DFT results

At the BEEF-vdW level, the (110) RuNi2Cu surface (P4/mmm) (7.3 Å thick film) (remark: doubtful) shows a N(E) within ~0.2 eV of E_F of 1.382 states/eV per atom. According to DFT-LDA, a neutral Ni-site vacancy (11-fold site) in Ni8InSn2 (Immm) (33-atom supercell, referenced to the pure elements) (remark: doubtful: it includes the strain energy of another functional's geometry) has a formation energy of 1.03 eV.